{"compound": "amorphous SiO2 with 4.1 OH per 100 Å² of surface", "system": "reaction [C2H2N3]* + Mo(CO)6 → [C2H2N3]Mo(CO)5* + CO at a full inhibitor layer of 1,2,4-triazole (bound by triazole + OH* → C2H2N3* + H2O; 3.4 per nm²), lateral cell area: 1.45 nm²", "method": "optB88-vdW//r2SCAN+rVV10", "remark": "not checked against measurements; an unconfirmed saddle; one patch of a glass that a learned potential made; the slab has a lower form", "ETS − E(separated reactants) [eV]": 0.65, "activation barrier relative to the adsorbed state [eV]": 1.39}
{"compound": "SiOCN (amorphous, 11 at% H, model formula Si40O40N18C10H14)", "system": "reaction Si-N + HCl → Si-Cl + H-N of one molecule with one Si-N bond, one reaction site chosen for its low-lying saddle point, scissile bond 1.72 Å, target Si with a first shell of 1 O and 3 N, leaving N with 1 H and 2 Si at 116° and 116° to the scissile bond", "method": "r2SCAN+rVV10", "remark": "barely checked against measurements; the glass is a bond-switching model; probably about 0.2 eV too low, to judge by coupled cluster on molecules; the highest of 2 saddles; the attacked bond doesn't fully break", "transition-state energy relative to the gas-phase molecule and pristine glass [eV]": -0.48, "activation energy relative to the molecule's lowest-energy state next to the bond [eV]": 0.07}
{"compound": "clean (110) surface of tungsten", "system": "reaction Ru(PhEt)(Et-chd) → C16H21Ru* + H* (by C-H scission; Ru(PhEt)(Et-chd) = (1-ethyl-1,4-cyclohexadiene)(ethylbenzene)ruthenium), lateral cell area: 1.13 nm²", "method": "r2SCAN+rVV10", "remark": "this method missed its lab check on barriers; crowded by its periodic images", "ETS − E(separated reactants) [eV]": -5.26}
{"compound": "carbon-bridged OSG (SiCOH) with bridging CH2:O = 1:3 (model Si32C16O48H32)", "system": "reaction Si-O + H2O → Si-OH + H-O of one molecule with one Si-O bond, at one Si–O–Si linkage of 162°, 1.62 Å breaking bond selected for a low-energy final state, target Si bonded to 4 O, leaving O to 2 Si", "method": "r2SCAN+rVV10", "remark": "barely checked against measurements; the glass is a bond-switching model; probably about 0.2 eV too low, to judge by coupled cluster on molecules", "transition-state energy relative to the gas-phase molecule and pristine glass [eV]": 0.88, "activation energy relative to the molecule's lowest-energy state next to the bond [eV]": 1.32}
{"compound": "clean (111) surface of copper", "system": "reaction [C5H4N]* + Ru(tmm)(CO)3 → [C5H4N]Ru(tmm)(CO)2* + CO (Ru(tmm)(CO)3 = tricarbonyl(trimethylenemethane)ruthenium) at a full inhibitor layer of pyridine (bound by pyridine → C5H4N* + ½ H2; 4.7 per nm²), less one molecule per cell,, lateral cell area: 1.48 nm²", "method": "r2SCAN+rVV10", "remark": "not checked against measurements; from a constrained structure, not a true saddle", "ETS − E(separated reactants) [eV]": 2.67, "activation barrier relative to the adsorbed state [eV]": 3.27}
{"compound": "a-Si3N4 with 4.3 NH2/nm² and 4.3 NH/nm²", "system": "reaction N-H* + HfI4 → N-HfI3* + HI at a full inhibitor layer of acetylacetone (enol) (bound by Hacac + NH2* → C5H7O2* + NH3; 3.4 per nm²), lateral cell area: 1.16 nm²", "method": "rev-vdW-DF2//r2SCAN+rVV10", "remark": "not checked against measurements; from a constrained structure, not a true saddle; its edge-sharing tetrahedra may be unusually reactive; one patch of a glass that a learned potential made; other bonds change too; the slab has a lower form", "ETS − E(separated reactants) [eV]": 4.23, "activation barrier relative to the adsorbed state [eV]": 5.59, "change in transition-state energy on inhibition, inhibited minus uninhibited, most favourable site on each surface [eV]": 5.34}
{"compound": "amorphous HfO2 with 6.7 OH per 100 Å² of surface", "system": "reaction O-H* + HfCp2Cl2 → O-Hf(C5H5)Cl2* + CpH (HfCp2Cl2 = dichlorobis(cyclopentadienyl)hafnium) at a full inhibitor layer of (dimethylamino)trimethylsilane (bound by SiMe3(NMe2) + H* → SiC3H9* + C2H7N; 2.5 per nm²), lateral cell area: 1.19 nm²", "method": "ωB97M-V//r2SCAN+rVV10", "remark": "not checked against measurements; from a constrained structure, not a true saddle; one patch of a glass that a learned potential made", "ETS − E(separated reactants) [eV]": 1.88, "activation barrier relative to the adsorbed state [eV]": 2.82, "change in transition-state energy on inhibition, inhibited minus uninhibited, most favourable site on each surface [eV]": 2.54}
{"compound": "TiN(111), with a full layer of O in the places of the next N, and H on one O in three, carrying the product of O-H* + RuO4 → O* and (RuO4·H)*", "system": "reaction RuO3(OH)* + H2 → (RuO3(OH)·H2)* (with its H-H bond parted), lateral cell area: 0.93 nm²", "method": "r2SCAN+rVV10", "remark": "not checked against measurements; other bonds change too; the path was followed in a higher electronic state; the reference surface relaxed to a lower form", "ETS − E(separated reactants) [eV]": 0.57}
{"compound": "amorphous Al2O3 with 7.2 OH per 100 Å² of surface", "system": "reaction Si(nPr)Cl3 → Si(nPr)Cl2* + Cl* (Si(nPr)Cl3 = trichloro(propyl)silane), lateral cell area: 1.11 nm²", "method": "rev-vdW-DF2//r2SCAN+rVV10", "remark": "r2SCAN+rVV10 missed its lab check on barriers; one patch of a glass that a learned potential made; the slab has a lower form", "ETS − E(separated reactants) [eV]": 0.09}
{"compound": "bare Mo(110)", "system": "reaction Mo(C6H6)2 → C12H11Mo* + H* (by C-H scission) at a full inhibitor layer of bis(dimethylamino)dimethylsilane (bound by SiMe2(NMe2)2 → SiC6H17N2* + ½ H2; 2.0 per nm²), less one molecule per cell,, 1.54 nm² cell", "method": "optB88-vdW//r2SCAN+rVV10", "remark": "not checked against measurements; a structure isn't fully relaxed; an unconfirmed saddle; its electronic state is in doubt; the inhibitors move aside, over an unknown barrier", "ETS − E(separated reactants) [eV]": -2.68, "change in transition-state energy on inhibition, inhibited minus uninhibited, most favourable site on each surface [eV]": -0.06}
{"compound": "clean (0001) surface of ruthenium", "system": "reaction Hf(NEtMe)4 → C12H31HfN4* + H* (by C-H scission; Hf(NEtMe)4 = tetrakis(ethylmethylamido)hafnium) at a full inhibitor layer of bis(dimethylamino)dimethylsilane (bound by SiMe2(NMe2)2 → SiC6H17N2* + ½ H2; 1.9 per nm²), less one molecule per cell,, lateral cell area: 1.57 nm²", "method": "rev-vdW-DF2//r2SCAN+rVV10", "remark": "not checked against measurements", "ETS − E(separated reactants) [eV]": -0.32, "activation barrier relative to the adsorbed state [eV]": 0.86, "change in transition-state energy on inhibition, inhibited minus uninhibited, most favourable site on each surface [eV]": 2.39, "reaction energy to the adsorbed products, relative to the separated reactants [eV]": -1.07}
{"compound": "amorphous silicon nitride with excess silicon and 13 at.% incorporated H (SiN:H, simulated as Si52N56H16)", "system": "reaction Si-H + H2O → Si-OH + H2 of one molecule with one Si-H bond, average of 3 typical bonds", "method": "rev-vdW-DF2 on r2SCAN+rVV10 geometries", "remark": "barely checked against measurements; the glass is a bond-switching model; probably about 0.2 eV too low, to judge by coupled cluster on molecules", "transition-state energy relative to the gas-phase molecule and pristine glass [eV]": 1.40, "activation energy relative to the molecule's lowest-energy state next to the bond [eV]": 1.82}
{"compound": "a-SiC:H (42 at.% H, Si40C44H60)", "system": "reaction Si-CH3 + NH3 → Si-NH2 + CH4 of one molecule with one Si-CH3 bond, at one 1.86 Å bond picked for a low product, with the attacked Si bonded to 4 C, and the leaving C to 3 H and 1 Si at angles of 107°, 113° and 114° to the bond", "method": "r2SCAN+rVV10", "remark": "barely checked against measurements; the glass is a bond-switching model; probably about 0.2 eV too low, to judge by coupled cluster on molecules", "transition-state energy relative to the gas-phase molecule and pristine glass [eV]": 2.94, "activation energy relative to the molecule's lowest-energy state next to the bond [eV]": 2.55}
{"compound": "amorphous Ta2O5 with 4.7 OH per 100 Å² of surface", "system": "reaction O-[C4H12NSi]* + Ru(EtCp)2 → O-Ru(EtCp)* + [C4H12NSi]EtCp (Ru(EtCp)2 = bis(ethylcyclopentadienyl)ruthenium) at a full inhibitor layer of bis(dimethylamino)dimethylsilane (bound by SiMe2(NMe2)2 + H* → SiC4H12N* + C2H7N; 3.1 per nm²), lateral cell area: 1.27 nm²", "method": "r2SCAN+rVV10", "remark": "not checked against measurements; from a constrained structure, not a true saddle; one patch of a glass that a learned potential made; the slab has a lower form", "ETS − E(separated reactants) [eV]": 5.22, "activation barrier relative to the adsorbed state [eV]": 5.86}
{"compound": "clean (111) surface of platinum", "system": "reaction MoCl5 → MoCl4* + Cl* at a full inhibitor layer of trimethoxy(propyl)silane (bound by Si(nPr)(OMe)3 → SiC6H15O3* + ½ H2; 1.8 per nm²), lateral cell area: 1.67 nm²", "method": "optB88-vdW//r2SCAN+rVV10", "remark": "not checked against measurements; its electronic state is in doubt; the inhibitors move aside, over an unknown barrier; the top may be a constrained point on the way into the layer", "ETS − E(separated reactants) [eV]": -0.90, "change in transition-state energy on inhibition, inhibited minus uninhibited, most favourable site on each surface [eV]": 1.44}
{"compound": "hydroxylated wurtzite ZnO(0001), with 5.6 bridging OH per nm²", "system": "reaction O-H* + HfCl4 → O-HfCl3* + HCl, 1.08 nm² cell", "method": "rev-vdW-DF2//r2SCAN+rVV10", "remark": "r2SCAN+rVV10 missed its lab check on barriers; other bonds change too; the polar slab has an unscreened field", "ETS − E(separated reactants) [eV]": -2.40, "largest barrier from any local minimum along the path [eV]": 1.36}